Compound, Method, Ga-F bond distance to the departing ligand in the reactant complex [Å], Total Wiberg-Mayer bond order to the leaving ligand, Reciprocal of the compliance constant of the bond that breaks [N/m], Atoms-in-molecules (AIM) charge on the leaving ligand in the reactant [e], "Vertical bond dissociation energy, electronic energy only [kJ mol⁻¹]"
gas-phase reaction GaFCl2 → GaCl2 + F, PBE0-D3(BJ), 1.725, 0.70, 447, -0.70, 498